crystal, space group, method, result
NH4ZrF5·H2O, "P2_1/c, monoclinic", r²SCAN+rVV10, bulk-to-shear modulus ratio 2.26; v_l 4.25 km s⁻¹; shear wave velocity 2.24 km s⁻¹; mean sound speed 2.51 km s⁻¹; Debye temperature θ_D 356 K; theoretical minimum κ_L 1.1 W/(m K)
Sr3W2O9, "C2/c, monoclinic", DFT-r2SCAN, conduction-band density-of-states effective mass 1.3 m₀; N_C (300 K) 3.7e+19 cm^-3; ΔE to next CB 0.03 eV; effective hole mass 3.9 m₀; density-of-states mass m_d* for holes 7.8 m₀; VB effective density of states at 300 K 5.5e+20 cm^-3